{"compound": "tetragonal Ni9 Sc1 V2", "space_group": "P4/mmm, #123", "method": "r²SCAN", "mean atoms-in-molecules (AIM) basin volume for Sc [Å3]": 9.2, "mean atoms-in-molecules (AIM) basin volume for V [Å3]": 9.2, "mean atoms-in-molecules (AIM) basin volume for Ni [Å3]": 12.1}
{"compound": "tetragonal Al2 Co2 Ir1 Mn2 Rh1", "space_group": "P-4m2, #115", "method": "r²SCAN", "electric field gradient Vzz at Al [×10²¹ V/m²]": 0.23, "asymmetry parameter of the electric field gradient at Al": 0.98, "Al NQCC (absolute value) [MHz]": 0.823, "highest NQR transition frequency for Al [MHz]": 0.218}